First-principles data

Compound & Case & Functional & Remark & Electronic energy change of the reaction, ΔE [eV] & Reaction Gibbs energy at 200 °C with all gaseous species at partial pressures of 1 bar [eV] & Reaction Gibbs energy at 300 °C with all gaseous species at partial pressures of 1 bar [eV] & Reaction Gibbs energy at 400 °C with all gaseous species at partial pressures of 1 bar [eV] \\
\hline
reaction 5 MoOCl$_{4}$(g) + 3 SiCl$_{4}$(g) + 21 H$_{2}$(g) → Mo$_{5}$Si$_{3}$(s) + 32 HCl(g) + 5 H$_{2}$O(g) & - & optB88-vdW//rev-vdW-DF2 & this method missed its lab check, putting depositions too far uphill & 12.55 & 6.96 & 5.60 & 4.28 \\
reaction 2 Co(tmeda)Cl2(g) + SiCl4(g) + 4 H2(g) → Co2Si(s) + 2 tmeda(g) + 8 HCl(g) & tmeda: tetramethylethylenediamine & rev-vdW-DF2 & this method missed its lab check, putting depositions too far uphill & 2.81 & 0.48 & 0.03 & -0.42 \\
reaction Mo(C6H6)2(g) + 2 SiH2I2(g) → MoSi2(s) + 6 C2H2(g) + 2 H2(g) + 4 I(g) & - & optB88-vdW//rev-vdW-DF2 & this method missed its lab check, putting depositions too far uphill & 18.12 & 11.51 & 10.25 & 8.98 \\
reaction 2 Ni(EtCp)2(g) + 54 Al(CH3)2Cl(g) → Ni2Al3(s) + 24 AlH(CH3)2(g) + 27 Al(CH3)Cl2(g) + 18 C2H2(g) + 25 CH3(g) & - & r2SCAN+rVV10//rev-vdW-DF2 & this method missed its lab check, putting depositions too far uphill & 103.68 & 71.17 & 65.77 & 60.31 \\
reaction Ni(dmap)2(g) + 4 SiH3Cl(g) → NiSi2(s) + Hdmap(g) + CH3N(CH3)CH2C(CH3)O(g) + 2 SiH2Cl2(g) + 4 H2(g) & Hdmap: 1-dimethylamino-2-propanol, dmap: 1-dimethylamino-2-propoxide & optB88-vdW//rev-vdW-DF2 & this method missed its lab check, putting depositions too far uphill & -0.99 & -3.21 & -3.63 & -4.06 \\
reaction 3 MoO2Br2(g) + 4 SiH4(g) → Mo(s) + 2 MoOBr3(g) + 4 SiO(g) + 8 H2(g) & - & optB88-vdW//rev-vdW-DF2 & this method missed its lab check, putting depositions too far uphill & 5.77 & 0.99 & 0.08 & -0.85 \\
reaction Cu(hfac)(cod)(g) + 3 [Al(CH3)2Cl]2(g) → CuAl2(s) + Al(hfac)(CH3)2(g) + 3 Al(CH3)Cl2(g) + cod(g) + 7/3 CH3CCH(g) + 35/6 H2(g) & cod: 1,5-cyclooctadiene, hfac: hexafluoroacetylacetonate & RPBE//rev-vdW-DF2 & this method missed its lab check, putting depositions too far uphill & 7.61 & 0.63 & -0.58 & -1.78 \\
the reaction Rh(acac)3(g) + 9 N2H4(g) → Rh(s) + 6 CO(g) + 21/2 H2(g) + 9 N2(g) + 9 CH4(g) & acac: acetylacetonate & RPBE//rev-vdW-DF2 & this method missed its lab check, putting depositions too far uphill & -6.97 & -27.11 & -30.47 & -33.85 \\
reaction Zr(N(CH3)2)3Cp(g) + 39/8 [Al(CH3)2Cl]2(g) → ZrAl3(s) + 7/2 Al(CH3)2Cp(g) + 13/4 AlCl3(g) + 3 CH3NCH2(g) + 14 H2(g) & - & optB88-vdW//rev-vdW-DF2 & this method missed its lab check, putting depositions too far uphill & 18.82 & 5.86 & 3.73 & 1.59 \\
reaction Co(acac)3(g) + 3/2 Al(CH3)2Cl(g) → CoAl(s) + 1/2 AlCl3(g) + 9/2 C2H4(g) + 6 CO(g) + 3 CH4(g) & acac: acetylacetonate & rev-vdW-DF2 & this method missed its lab check, putting depositions too far uphill & 8.21 & -0.84 & -2.54 & -4.21 \\
reaction W((CH3)3CN)2(N(CH3)2)2(g) + 12 O2(g) → W(s) + 12 CO2(g) + 15 H2(g) + 2 N2(g) & - & RPBE//rev-vdW-DF2 & this method missed its lab check, putting depositions too far uphill & -41.82 & -53.67 & -55.58 & -57.52 \\
the reaction Cu(hfac)(cod)(g) + 11/4 O2(g) → Cu(s) + cod(g) + 5/4 CF4(g) + 15/4 CO2(g) + HF(g) & cod: 1,5-cyclooctadiene, hfac: hexafluoroacetylacetonate & r2SCAN+rVV10//rev-vdW-DF2 & this method missed its lab check, putting depositions too far uphill & -12.31 & -14.61 & -15.07 & -15.53 \\